Compound, Space group, System, Method, Remark, Result
Gd-doped polar orthorhombic ZrO2 (Pca2₁) with Gd on 6.25% of cation sites and charge-compensating vacancies on 1.56% of O sites, -, "unstressed, one Zr30Gd2O63 special quasi-random structure, single-domain, long axis labelled 1, positive 3 along the polarization relative to the fluorite parent phase", DFT (r2SCAN), not checked against measurements, elastic constant C11 338 GPa; elastic constant C22 376 GPa; elastic constant C33 382 GPa; elastic constant C23 131 GPa; elastic constant C13 109 GPa; elastic constant C12 137 GPa
"scandium-doped wurtzite GaN, 41.7% of cation sites, column-ordered along the c direction", -, "Ga28Sc20N48 cell relaxed to zero stress, P reversal in 48 f.u., lowest-energy path obtained with no constraints imposed", r²SCAN+rVV10, -, volume per cation site (at the transition state) 25.06 Å³; c/a ratio (at the transition state) 1.506; calculated band gap (at the transition state) 2.66 eV
the aqueous cleavage of the Ti-O bond of TiF3-OTi(OH)3 (a cluster model of TiO2) by H3PO4, -, "3 further explicit waters, etchant at 1 mol/L, a path on which the metal first binds the new group", LC-ωPBE-D3(BJ)/SMD//B3LYP-D4, "this method missed its lab check; the metal has fewer neighbors than in many solids, so may react far more easily than its film; the metal may hold too few waters; ωB97M-V's barriers on metals are below measured ones; forms with a further bridge, which can be much lower, were left out", "Gibbs energy barrier at 25 °C (largest rise from the reactants or any minimum reached first) 36.9 kJ/mol; log10 of the Eyring rate per bond in s⁻¹ (25 °C, 1 mol/L of etchant) 6.3"
Al-doped rutile TiO2 with 2 Al replacing Ti and 2 interstitial H per 8 formula units, -, "lowest-energy configuration found, relaxed to zero stress, space group P1, parent rutile axes with a ≤ b", r²SCAN+rVV10, not checked against measurements; undoped rutile TiO2 comes out much too soft; includes local shifts around the defects, mean polar displacement of Ti along a 0.031 Å; mean polar displacement of Ti along b 0.015 Å; mean polar displacement of Ti along c 0.033 Å; ionic polarization from formal charges 6.2 μC/cm²
electron-induced dipolar dissociation of gaseous CH2FO into F⁻ and HCHO⁺, -, parent molecule: fluoromethoxy radical, r²SCAN-D4//ωB97X-D3(BJ), not checked against measurements, thermochemical threshold energy at 0 K 9.45 eV
Mo(110) with one threefold-site O atom per two top-layer Mo atoms (2×1 periodicity), -, "C atom (in C3H3N2; bonded to 2 N, and to 2 Mo of the surface) of reacted imidazole (split into C3H3N2 (on Mo) and H (on Mo)), adsorbate coverage of 0.89 per nm²", RPBE ΔSCF on r²SCAN+rVV10 geometries, "its lab check passed, but had no case like this; other products may be lower", "core-level C 1s binding energy (from the Fermi level, calibrated to one measured line) 285.15 eV"
amorphous In-Ga-Zn oxide (In:Ga:Zn = 1:3:2), -, "O atom (neighbours Ga at 1.82 Å (which has 4 O), Ga at 1.83 Å (4 O), Zn at 2.06 Å (4 O); 3.9 Å from the defect) at an O vacancy (charge 0; the missing O was bonded to 1 In, 1 Ga and 1 Zn; nearest metals Zn at 1.7 Å, In at 2.0 Å, Ga at 2.6 Å, Zn at 3.2 Å and Ga at 3.6 Å)", LAK with a full core hole on r²SCAN geometries, such values missed their lab check; a learned potential made the glass, shift of the onset of the O K-edge absorption (relative to the same atom without the defect) -0.10 eV; shift of the centroid of the O K-edge absorption (relative to the same atom without the defect) 0.13 eV
ZrSi2, Cmcm, "H trapped at a vacancy of Si, the lowest of the inequivalent Si sites, H next to 2 Zr and 2 Si", DFT (r2SCAN), "rough, from a coarse k-mesh", relaxation volume -4.8 Å³